Computed values

Compound	System	Method	Remark	Result
hydroxylated (101) face of α-cristobalite (SiO2) bearing 4.9 Q³ silanols per nm²	etch step (*O)3Sn(OH) + HF(g) + H2O(g) → (*O)3SnF + H2O(g) + H2O(g) (HF replacing OH, with H2O as the proton's relay; Sn in place of the reacting Si atom), simulation cell of 1.63 nm²	HSE06-D3(BJ)//r²SCAN+rVV10	-	calculated pre-reaction bandgap of the thin slab with surface states 6.24 eV; pre-reaction highest occupied energy level of the slab with respect to vacuum -9.16 eV; E_LUMO (slab, before reaction, vs. vacuum) -2.92 eV; calculated band gap Eg of the thin slab after reaction (surface states included, any gas-phase product removed) 6.22 eV; vacuum-aligned highest occupied level of the product slab, free of gaseous products -9.18 eV; lowest unoccupied eigenvalue of the reacted slab, referenced to the vacuum level, with no gas-phase products present -2.96 eV
low-density a-InGaZnO4 (ρ = 5.53 g/cm³)	O atom (bonded to 3 Ga; 2.67 Å from the defect) at an O vacancy holding two H (charge 0; as two H on metals; the missing O was bonded to 1 In and 2 Ga; nearest metals Ga at 1.6 Å, In at 2.2 Å, Ga at 2.5 Å, Zn at 2.9 Å and Ga at 3.6 Å)	r²SCAN	not checked against measurements; a learned potential made the glass; with the core hole its sign may differ	initial-state O 1s binding energy relative to the average for oxygen in the defect-free film 0.64 eV; initial-state ΔBE(O 1s) vs. the same atom without the defect -0.12 eV